Simulation summary

HfMoAs (P-62m) by DFT-HSE06 => computed bandgap energy 0.00 eV
KSrBr3 (Cmcm), (110) face, thickness t = 12.6 Å by WC => computed bandgap energy 3.92 eV
AuSn2Sb (R-3m), (10-10) face, thickness t = 7.3 Å by HSEsol => computed bandgap energy 0.00 eV
RhMnSe4 (P2/m), sheet, 1 layer by MS0 => computed bandgap energy 0.00 eV
SrAu2Ga2Sn, (11-20)-oriented film, roughly 9 Å in thickness, outermost Au sites occupied by Cu by DFT-HSE06 => computed bandgap energy 0.00 eV
SrAgAl2Si (Imm2), (010) face, thickness t = 10.9 Å by DFT-r2SCAN => computed bandgap energy 0.00 eV
1T-Ta2CS2 (P-3m1), 2D form, 1 ML by HSE12 => computed bandgap energy 0.00 eV
CdZn4S3Te2 (Imm2), (100) face, thickness t = 8.1 Å by HISS+SOC => computed bandgap energy 2.69 eV
Ti2CoIr3 (Pmn2_1) by DFT-PBEsol => computed bandgap energy 0.00 eV
Ca3MgIn4 (P4/mmm), (110) face, thickness t = 10.5 Å by DFT-r2SCAN => computed bandgap energy 0.00 eV
TiCoPtAl (I-4m2) by DFT-HSE06 => computed bandgap energy 0.00 eV
KAgC2 (P4/mmm), (110) face, thickness t = 9.0 Å by TASK => computed bandgap energy 3.58 eV
RbNa2AuO2 (Pnnm), (010) face, thickness t = 10.1 Å by DFT-HSE06 => computed bandgap energy 2.37 eV
RbBa2TaO5 (Immm) by DFT-PBEsol => computed bandgap energy 3.37 eV
Mg4SnS3Te2 (Cm) by HSE03 => computed bandgap energy 0.95 eV
SiS2, (010) film, about 12 Å thick, with O for the outermost S by DFT-r2SCAN => computed bandgap energy 3.49 eV